Computed values

DFT-HSE06 gives AlIn2As3 (space group Cm) a formation energy of -0.07 eV/atom.
DFT-HSE06 gives ScY3S4 (space group Pm-3m) (remark: doubtful: it includes the strain energy of another functional's geometry) a formation energy of -2.12 eV/atom.